r²SCAN+rVV10 predicts that a neutral missing Ge atom (VGe) (site 4 of 6) in SnGe$_{3}$ (R3m, No. 160) (32-atom host supercell) has a DOS within ~0.4 eV of E$_{F}$ of 0.177 states/eV per atom.

DFT-HSE06 predicts that the (1 0 1) facet of SrNi$_{4}$Ga$_{2}$ (I4/mcm, No. 140) (5.2 Å thick film) has a computed E$_{g}$ of 0.00 eV.

PET-OMat-S (machine-learned potential) predicts that TiNi$_{4}$P$_{2}$ (P4$_{2}$/mnm, No. 136) has a lowest optical-branch frequency at the BZ center (negative for an imaginary mode) of 105.9 1/cm.

TM gives the (1 1 0) facet of Sc$_{2}$ZrPd (P4/mmm, No. 123) (11.6 Å thick film) a DOS within ~0.2 eV of E$_{F}$ of 1.183 states/eV per atom.

DFT-PBEsol gives a Mn atom occupying a Mg lattice site (MnMg) (site 1 of 2) in Mg$_{3}$Pt$_{12}$Ge (P4/mmm, No. 123) (substituted fraction x = 1/6) a DOS within ~0.4 eV of E$_{F}$ of 0.689 states/eV per atom, a spin polarization near the Fermi level of 8.11 %, a total magnetic moment per cell of 3.139 Bohr magnetons and a maximum atom-resolved spin moment of 3.552 Bohr magnetons.

MACE-MPA-0 (machine-learned potential) predicts that SrEu$_{3}$Mg$_{4}$Bi$_{8}$ (Amm2, No. 38) has a Voigt–Reuss–Hill shear modulus of 22.07 GPa, a VRH Young's modulus of 54.30 GPa, a highest phonon frequency at q = 0 for the cell used in the calculation of 237.3 1/cm, an energy relative to the composition-weighted average of EuMgBi$_{2}$ and SrMgBi$_{2}$ in their I4/mmm forms of 1.751 meV atom⁻¹, an isotropic Poisson ratio (VRH) of 0.230 and a polycrystalline P-wave velocity of 2.877 km/s.

DFT-r2SCAN gives the (0 0 1) facet of W$_{2}$Mo$_{9}$ (C2/m, No. 12) (10.9 Å thick film) a DOS within ~0.2 eV of E$_{F}$ of 0.632 states/eV per atom.

DFT-r2SCAN predicts that a neutral missing O atom (VO) in Mg$_{2}$ZrO$_{4}$ (Fd$\bar{3}$m, No. 227) (pure-element reservoirs, 28-atom supercell) has an energy of formation of 6.98 eV.